Calculated properties

With WC, we obtain for a substitutional rhenium impurity at the chromium site (ReCr) (12-fold site) in cubic Cr<sub>23</sub>C<sub>6</sub> (space group Fm-3m, cubic) (on 1 of 23 sublattice sites) a near-Fermi-level density of states (DOS, window half-width ≈ 0.4 eV) of 0.843 states/eV per atom.

With DFT (r2SCAN), we obtain for the (100) facet of tetragonal Ni<sub>5</sub>Ga<sub>2</sub>Si (space group I4/mmm, tetragonal) (film thickness 9.1 Å) a surface energy per unit area of 1.8 J/m^2.

With SG4, we obtain for monoclinic ordered Hg<sub>0.5</sub>Zn<sub>0.5</sub>Se (space group Cm, monoclinic) (remark: doubtful: it includes the strain energy of another functional's geometry) a ΔE<sub>f</sub> of -0.4 eV atom⁻¹.

Calculations on a neutral Ba vacancy (14-fold site) in Ba4CaAl5Sn (space group P-6m2) (33-atom cell, from the pure elements) with hybrid DFT (HSE06) (remark: doubtful: it includes the strain energy of another functional's geometry) yield a formation energy E<sub>f</sub> of 1.8 eV.

With DFT (PBEsol), we obtain for neutral aluminum on the germanium site (AlGe) in trigonal EuAl<sub>2</sub>Ge<sub>2</sub> (space group P-3m1, trigonal) (30-atom supercell, referenced to the pure elements) a formation energy E<sub>f</sub> of 1.3 eV.

With hybrid DFT (HSE06), we obtain for a neutral interstitial hydrogen atom (H<sub>i</sub>) in monoclinic Ti<sub>3</sub>TaAl<sub>4</sub> (space group C2/m, monoclinic) (32-atom supercell, referenced to the pure elements) (remark: doubtful: it includes the strain energy of another functional's geometry) a formation energy E<sub>f</sub> of 0.0 eV.

With r²SCAN+SOC, we obtain for a substitutional zirconium impurity at the yttrium site (ZrY) (site 1 of 3) in tetragonal Y<sub>5</sub>Ag (space group P4/mmm, tetragonal) (on 1 of 20 sublattice sites) a near-Fermi-level density of states (DOS, window half-width ≈ 0.4 eV) of 1.375 states/eV per atom.

With DFT (PBEsol), we obtain for the (100) facet of tetragonal Hf<sub>2</sub>WSi<sub>2</sub> (space group P4/mbm, tetragonal) (film thickness 13.2 Å) a near-Fermi-level density of states (DOS, window half-width ≈ 0.2 eV) of 0.639 states/eV per atom.

Calculations on a substitutional phosphorus impurity at the carbon site (PC) in hexagonal Ta<sub>3</sub>AlC<sub>2</sub> (space group P6<sub>3</sub>/mmc, hexagonal) (on 1 of 16 sublattice sites) with PET-OMat-S (machine-learned potential) yield a ΔE<sub>sub</sub> of 2.1 eV.

With hybrid DFT (HSE06), we obtain for the neutral titanium vacancy (VTi) in cubic Ti<sub>3</sub>Zn<sub>2</sub>N (space group P4<sub>1</sub>32, cubic) (24-atom supercell, referenced to the pure elements) (remark: doubtful: it includes the strain energy of another functional's geometry) a formation energy E<sub>f</sub> of 2.4 eV.

Calculations on the (001) facet of cubic IrSbTe (space group P2<sub>1</sub>3, cubic) (film thickness 12.8 Å) with DFT (r2SCAN) yield an ionisation energy of 5.0 eV.

Calculations on the neutral platinum vacancy (VPt) in hexagonal LaPtAs (space group P6<sub>3</sub>/mmc, hexagonal) (24-atom supercell, referenced to the pure elements) with hybrid DFT (HSE06) (remark: doubtful: it includes the strain energy of another functional's geometry) yield a formation energy E<sub>f</sub> of 1.5 eV.